{"compound": "TiTa3B4", "space_group": "Pmm2", "method": "MACE-MPA-0 (machine-learned potential)", "volume [Å³ per atom]": 11.1}
{"compound": "CdSn₂Se₃", "space_group": "I4/mmm, tetragonal", "method": "SCAN", "volume [Å³ per atom]": 26.0}
{"compound": "Al8Ge", "space_group": "I4/mmm", "method": "PET-MAD-S 1.6 (machine-learned potential)", "volume [Å³ per atom]": 16.2}
{"compound": "PbBi₂O₆", "space_group": "P3̄1m, trigonal", "method": "PET-OMat-S (machine-learned potential)", "volume [Å³ per atom]": 16.8}